Computed values

| crystal | symmetry | functional | ΔE_f [eV atom⁻¹] |
|---|---|---|---|
| Mg2PoTe | Pna21, orthorhombic | r²SCAN+rVV10 | -0.88 |